Simulation summary

Formula	Symmetry	Method	E_f [eV per atom]
orthorhombic NbW₃	Cmmm, no. 65	PET-OMat-S (machine-learned potential)	-0.04